First-principles data

Formula, Case, Theory, Remark, Result
ZnF2(110), "ligand transfer F* + SiCl3(CH3) → Cl* + SiFCl2(CH3), which hands Cl to a top Zn atom (originally bonded to 5 F), surface area of 1.65 nm² per cell", rev-vdW-DF2//r²SCAN+rVV10, not checked against measurements, ΔE_min of the bound states found relative to the separated reactants -1.55 eV; energy change from the most tightly bound state found to the separated products 0.79 eV
Me-amd adsorbed on Ru(10-15) precovered with 23.6 B per nm², "1.35 nm² cell, Me-amd: N,N'-dimethylacetamidinate", optB88-vdW//rev-vdW-DF2, "the same calculation in rev-vdW-DF2 missed its lab check on clean surfaces; the surface itself rearranges; the layer rearranges into a higher form than its reference, and a lower one may exist; the search may have missed a lower arrangement of the layer", "formation energy relative to CH4(g), NH3(g) and H2(g) 0.98 eV; change in adsorbate binding energy from the clean surface (positive = weakened, negative = strengthened) -0.84 eV"